Simulation summary

PET-OMAD-S (machine-learned potential) run on HfZrNi4Si4 [Cmmm] finished: transverse sound velocity vt of the polycrystalline aggregate = 2.913 km s⁻¹, Debye temperature (elastic) = 410.2 K
PET-OMAD-S (machine-learned potential) run on cubic Ge₃Mg₈Pb [Pm-3m, No. 221] finished: transverse sound velocity vt of the polycrystalline aggregate = 2.914 km s⁻¹, Debye temperature (elastic) = 339.1 K
DFT-PBEsol run on InAl2P2As [I-4m2] finished: transverse sound velocity vt of the polycrystalline aggregate = 3.231 km s⁻¹, Debye temperature (elastic) = 377.9 K
DFT-PBEsol run on tetragonal Mg₃O₄Zn [P4/mmm, No. 123], biaxially strained by -1.6% in the (001) plane finished: transverse sound velocity vt of the polycrystalline aggregate = 5.053 km s⁻¹, Debye temperature (elastic) = 793.4 K